Simulation summary

crystal	symmetry	case	method	remark	result
RbMgAuSe2	P2/c	-	TASK	doubtful	hole mass (harmonic mean over directions) 0.872 m_e
Al2WO6	No. 162	-3.6% biaxial strain in the (0001) plane, other dimensions held	HSE06	-	calculated band gap 4.19 eV
CdZn4Te5	R3m	-	PET-OMAD-S (machine-learned potential)	-	bulk modulus 46 GPa
Lu2AlSi2	No. 71	-	PBEsol	-	density of states within about 0.2 eV of the Fermi level 0.455 states/eV per atom; Drude plasma energy (mean over directions) 4.369 eV; resistivity times mean free path, ρλ (mean over directions) 15.04 10⁻¹⁶ Ω m²
n = 3 Ruddlesden–Popper Sr4Ti3O10	-	+0.8% biaxial strain in the (110) plane	MACE-MPA-0 (machine-learned potential)	-	volume 13.1 Å³/atom
ordered InAs0.25P0.75	No. 221	-	OFR2	-	volume 21.0 Å³/atom
HgGaAlTeSe3	No. 1	-	PBEsol	-	longitudinal speed of sound in a polycrystal 3.207 km/s; transverse speed of sound in a polycrystal 1.805 km/s; elastic Debye temperature 199.4 K
Nb2TiMo4	No. 160	-	optB86b-vdW	-	density of states within about 0.2 eV of the Fermi level 0.770 states/eV per atom
AlB5Sb5As	No. 6	-	PET-OMat-S (machine-learned potential)	without LO-TO splitting	highest zone-center phonon frequency 598 cm-1
wolframite indium tantalate	-	-	r2SCAN+SOC	-	calculated band gap 4.25 eV
LaPd2SbAs	No. 63	-	PET-OMat-S (machine-learned potential)	-	formation energy -0.87 eV/atom
Cs3Ta2BiO9	P-3m1	-	HSE12	-	calculated band gap 2.33 eV